DFT results

The (010) surface of Sc2BiSbO8 in Cmmm, No. 65 (t_film = 6.9 Å) was studied in HSE06, where its surface energy equals 0.55 J/m^2.
The (10-10) surface of Y3AgAl3Ge2 in P-62m, No. 189 (t_film = 12.1 Å) was studied in PET-OMat-S (machine-learned potential), where its surface energy equals 1.01 J/m^2.
The (110) surface of LiCdBO3 in P-1, No. 2 (t_film = 8.8 Å) was studied in SevenNet-0 (machine-learned potential), where its surface energy equals 0.77 J/m^2.
The (110) surface of ordered PbS0.6Se0.4 in I4/mmm, No. 139 (t_film = 6.0 Å) was studied in rev-vdW-DF2 (remark: doubtful: it includes the strain energy of another functional's geometry), where its surface energy equals 0.30 J/m^2.
The (110) surface of TaAs2 in I4/mmm, No. 139 (t_film = 9.6 Å) was studied in r2SCAN, where its surface energy equals 0.62 J/m^2.
Within LDA, the (100) surface of Co2NiAl in I-4m2, No. 119 (t_film = 9.1 Å) is found to have a surface energy of 2.77 J/m^2.
The (010) surface of WTi2VC4 in C2/m, No. 12 (t_film = 4.5 Å) was studied in HSE06 (remark: doubtful: it includes the strain energy of another functional's geometry), where its surface energy equals 3.61 J/m^2.
Within PBEsol, the (001) surface of Rb2AgPS4 in P-1, No. 2 (t_film = 10.1 Å) is found to have a surface energy of 0.15 J/m^2.
The (010) surface of MgNiIn in Pnma, No. 62 (t_film = 10.7 Å) was studied in HSE06 (remark: doubtful: it includes the strain energy of another functional's geometry), where its surface energy equals 1.00 J/m^2.
Within PET-OMAD-S (machine-learned potential), the (11-20) surface of La2AuZnSi2 in P-6m2, No. 187 (t_film = 4.3 Å) is found to have a surface energy of 1.14 J/m^2.
The (100) surface of TiCo in Pnma, No. 62 (t_film = 5.2 Å) was studied in r2SCAN, where its surface energy equals 2.48 J/m^2.
Within rev-vdW-DF2, the (100) surface of BaCuSi in P4/nmm, No. 129 (t_film = 6.2 Å) (remark: doubtful: it includes the strain energy of another functional's geometry) is found to have a surface energy of 0.72 J/m^2.
The (10-10) surface of Mg3RhCu2In3 in P-62m (13.1 Å film) was studied in HISS (remark: doubtful: it includes the strain energy of another functional's geometry), where its surface energy equals 0.89 J/m^2.
Within TM, the (001) surface of wolframite-type MgMoO4 in P2/c (9.8 Å film) (remark: doubtful: it includes the strain energy of another functional's geometry) is found to have a surface energy of 1.08 J/m^2.
Within PET-OMat-S (machine-learned potential), the (10-11) surface of VNi6Ge6 in P6/mmm (7.5 Å film) is found to have a surface energy of 1.15 J/m^2.
Within HSE06, the (001) surface of V4AgTe8 in F-43m (10.9 Å film) (remark: doubtful: it includes the strain energy of another functional's geometry) is found to have a surface energy of 0.27 J/m^2.
The (11-20) surface of Mg2Zn3SSe4 in R3m (8.0 Å film) was studied in r2SCAN+SOC (remark: doubtful: it includes the strain energy of another functional's geometry), where its surface energy equals 0.44 J/m^2.
The (100) surface of Au3Ag7 in C2/m, No. 12 (t_film = 7.9 Å) was studied in EAM (force field), where its surface energy equals 1.08 J/m^2.
The (001) surface of ZnTa2O6 in P42/mnm (4.6 Å film) was studied in HSE06, where its surface energy equals 2.72 J/m^2.
Within HSE06, the (110) surface of SrCaAg in C2/m (12.1 Å film) (remark: doubtful: it includes the strain energy of another functional's geometry) is found to have a surface energy of 0.57 J/m^2.
Within PBEsol, the (10-10) surface of Ti3Cu4Ge2 in P-62m, No. 189 (t_film = 15.9 Å) is found to have a surface energy of 2.16 J/m^2.
The (100) surface of LaPdAuGe2 in P4/nmm, No. 129 (t_film = 6.6 Å) was studied in r2SCAN, where its surface energy equals 1.15 J/m^2.
The (10-11) surface of Mo3N2 in R-3c, No. 167 (t_film = 4.2 Å) was studied in r2SCAN+SOC (remark: doubtful: it includes the strain energy of another functional's geometry), where its surface energy equals 2.07 J/m^2.
Within PBEsol, the (11-20) surface of Y3ScC2Se2 in P3m1, No. 156 (t_film = 5.5 Å) is found to have a surface energy of 1.56 J/m^2.
Within vdW-DF2, the (100) surface of BeZnSn2As4 in I-42m, No. 121 (t_film = 14.4 Å) (remark: doubtful: it includes the strain energy of another functional's geometry) is found to have a surface energy of 0.67 J/m^2.
Within PET-OMAD-S (machine-learned potential), the (11-20) surface of NbCu2 in P6/mmm (10.6 Å film) is found to have a surface energy of 2.04 J/m^2.
Within HISS, the (100) surface of ordered GaAs0.6Sb0.4 in I-4m2, No. 119 (t_film = 8.3 Å) is found to have a surface energy of 0.65 J/m^2.
Within SG4, the (11-20) surface of CaAu2AgZn2 in P-3m1, No. 164 (t_film = 8.9 Å) (remark: doubtful: it includes the strain energy of another functional's geometry) is found to have a surface energy of 1.07 J/m^2.
The (001) surface of AuBiTe in P2_13, No. 198 (t_film = 10.3 Å) was studied in PBEsol, where its surface energy equals 0.37 J/m^2.
The (100) surface of SrPdSb in I4_1md, No. 109 (t_film = 9.0 Å) was studied in PBEsol, where its surface energy equals 0.93 J/m^2.
The (110) surface of Y4AgIn in P4/mmm, No. 123 (t_film = 10.0 Å) was studied in HSE06 (remark: doubtful: it includes the strain energy of another functional's geometry), where its surface energy equals 0.92 J/m^2.
The (010) surface of Tl2Se3 in C2/c, No. 15 (t_film = 12.6 Å) was studied in WC (remark: doubtful: it includes the strain energy of another functional's geometry), where its surface energy equals 0.23 J/m^2.